Computed values

| Compound | Symmetry | System | Method | Remark | Result |
|---|---|---|---|---|---|
| VTiSi | F-43m | - | r2SCAN meta-GGA | - | electronic DOS in a window of about ±0.2 eV centered on the Fermi energy 0.854 states/eV per atom; mean Fermi speed 3.165 10⁵ m/s; spin polarisation near the Fermi level 5.29 %; max. atomic spin moment m_s 2.534 μ_B |
| hcp elemental ruthenium | - | - | r2SCAN meta-GGA | - | electronic DOS in a window of about ±0.2 eV centered on the Fermi energy 0.758 states/eV per atom |
| ErGa2 | P6/mmm | under biaxial strain of +1% in the (10-10) plane, other dimensions fixed | SCAN | - | electronic DOS in a window of about ±0.2 eV centered on the Fermi energy 0.820 states/eV per atom; mean Fermi speed 3.563 10⁵ m/s; spin polarisation near the Fermi level -56.23 %; max. atomic spin moment m_s 2.975 μ_B |
| Sr2RuNbO6 | I4/m | -0.75% (001) biaxial strain | PBEsol+D3(BJ)-ATM | - | electronic DOS in a window of about ±0.2 eV centered on the Fermi energy 0.328 states/eV per atom; spin polarisation near the Fermi level -72.79 %; max. atomic spin moment m_s 0.565 μ_B; E(ε) − E(0) 1.390 meV/atom; average in-plane stress (tensile positive) -2.545 GPa |
| MnFePt2 | I-4m2 | - | r2SCAN+rVV10 | - | electronic DOS in a window of about ±0.2 eV centered on the Fermi energy 0.485 states/eV per atom; mean Fermi speed 4.461 10⁵ m/s; spin polarisation near the Fermi level 40.95 %; max. atomic spin moment m_s 3.923 μ_B |
| Sc2In | P63/mmc | - | DFT (PBE) | - | electronic DOS in a window of about ±0.2 eV centered on the Fermi energy 1.348 states/eV per atom |
| Mn3GeO4 | Cm | - | rev-vdW-DF2 | - | electronic DOS in a window of about ±0.2 eV centered on the Fermi energy 0.466 states/eV per atom; spin polarisation near the Fermi level -4.31 %; max. atomic spin moment m_s 4.187 μ_B |
| ordered Zr0.25Ti0.75Si0.75Ge0.25 | Pm | -4.5% (001) biaxial strain | DFT (PBEsol) | - | electronic DOS in a window of about ±0.2 eV centered on the Fermi energy 0.400 states/eV per atom; E(ε) − E(0) 55.27 meV/atom; average in-plane stress (tensile positive) -13.02 GPa |
| BeZn2Se3 | Immm | - | DFT-LDA | doubtful | electronic DOS in a window of about ±0.2 eV centered on the Fermi energy 0.170 states/eV per atom |
| AlCu | Pm-3m | - | DFT (PBE) | - | electronic DOS in a window of about ±0.2 eV centered on the Fermi energy 0.343 states/eV per atom; mean Fermi speed 8.977 10⁵ m/s; E − E(C2/m) 71.24 meV/atom |
| Fe6Ga2C | P4/mmm | -1.2% biaxial strain in the (100) plane | DFT-LDA | - | electronic DOS in a window of about ±0.2 eV centered on the Fermi energy 0.824 states/eV per atom; spin polarisation near the Fermi level -56.78 %; max. atomic spin moment m_s 2.217 μ_B |
| elemental bismuth (Bi) | Pm-3m | P = 10 GPa | DFT (PBEsol) | doubtful | electronic DOS in a window of about ±0.2 eV centered on the Fermi energy 0.476 states/eV per atom |
| Au2Ge2Te5 | P-3m1 | - | r2SCAN meta-GGA | doubtful | electronic DOS in a window of about ±0.2 eV centered on the Fermi energy 0.390 states/eV per atom |
| SnPbGe2 | P-4m2 | -0.75% uniaxial strain along [100] | DFT (PBEsol) | doubtful | electronic DOS in a window of about ±0.2 eV centered on the Fermi energy 0.137 states/eV per atom |
| IrAg | Cmmm | cell parameters taken from IrCu | r2SCAN meta-GGA | - | electronic DOS in a window of about ±0.2 eV centered on the Fermi energy 0.889 states/eV per atom; mean Fermi speed 4.821 10⁵ m/s |
| ScRuCd2 | Fm-3m | cell parameters taken from ScRuGa2 | DFT (PBEsol) | - | electronic DOS in a window of about ±0.2 eV centered on the Fermi energy 1.003 states/eV per atom; mean Fermi speed 3.439 10⁵ m/s |
| niobium monoarsenide (NbAs) | P-6m2 | - | DFT (PBEsol) | - | electronic DOS in a window of about ±0.2 eV centered on the Fermi energy 0.201 states/eV per atom |
| HfNi2Si2 | I4/mmm | - | DFT (PBE) | - | electronic DOS in a window of about ±0.2 eV centered on the Fermi energy 0.524 states/eV per atom |
| Sc3TiN4 | Pm-3m | +3% uniaxial deformation along [111] | DFT (PBE) | doubtful | electronic DOS in a window of about ±0.2 eV centered on the Fermi energy 0.167 states/eV per atom |
| Ag3In | P-3m1 | -2.4% biaxial strain in the (0001) plane | DFT-LDA | doubtful | electronic DOS in a window of about ±0.2 eV centered on the Fermi energy 0.258 states/eV per atom; mean Fermi speed 12.14 10⁵ m/s |
| NiSi2 | Fm-3m | - | DFT-LDA | - | electronic DOS in a window of about ±0.2 eV centered on the Fermi energy 0.288 states/eV per atom; mean Fermi speed 6.747 10⁵ m/s |
| Hf4VN5 | R-3m | cell parameters taken from Ti4VN5 | TPSS | - | electronic DOS in a window of about ±0.2 eV centered on the Fermi energy 0.322 states/eV per atom |
| PbRuO3Te | Amm2 | - | DFT (PBEsol) | - | electronic DOS in a window of about ±0.2 eV centered on the Fermi energy 0.547 states/eV per atom; spin polarisation near the Fermi level 1.87 %; max. atomic spin moment m_s 0.571 μ_B |
| ordered NiGe0.5Si0.5 | Pmm2 | [100] axis strained by +2%, remaining dimensions unchanged | DFT (PBE) | - | electronic DOS in a window of about ±0.2 eV centered on the Fermi energy 0.331 states/eV per atom; mean Fermi speed 5.741 10⁵ m/s; E(ε) − E(0) 2.485 meV/atom; tension-positive uniaxial stress 2.963 GPa |
| CeRhHg2In3 | P-4m2 | - | DFT (PBEsol) | - | electronic DOS in a window of about ±0.2 eV centered on the Fermi energy 1.166 states/eV per atom; spin polarisation near the Fermi level 54.93 %; max. atomic spin moment m_s 0.603 μ_B |
| BaNiS2 | P4/nmm | +1% uniaxial deformation along [110] | RPBE | - | electronic DOS in a window of about ±0.2 eV centered on the Fermi energy 0.487 states/eV per atom |
| Cd2Si2As3Br3 | Cm | - | revPBE | - | electronic DOS in a window of about ±0.2 eV centered on the Fermi energy 0.160 states/eV per atom |
| Cd2PCl | R-3m | - | PW91 | - | electronic DOS in a window of about ±0.2 eV centered on the Fermi energy 0.180 states/eV per atom; mean Fermi speed 4.889 10⁵ m/s |
| L11 NiCu | R-3m | - | WC | doubtful | electronic DOS in a window of about ±0.2 eV centered on the Fermi energy 0.847 states/eV per atom |
| Au2As | Fd-3m | - | DFT (PBEsol) | - | electronic DOS in a window of about ±0.2 eV centered on the Fermi energy 0.255 states/eV per atom |
| shandite-type Ni3Pb2Se2 | R-3m | -0.75% biaxial strain in the (10-10) plane | DFT (PBE) | - | electronic DOS in a window of about ±0.2 eV centered on the Fermi energy 0.548 states/eV per atom; E(ε) − E(0) 0.515 meV/atom; average in-plane stress (tensile positive) -0.584 GPa |
| V6GaSi | Pm-3 | - | AM05 | - | electronic DOS in a window of about ±0.2 eV centered on the Fermi energy 1.621 states/eV per atom; spin polarisation near the Fermi level -10.04 %; max. atomic spin moment m_s 0.164 μ_B |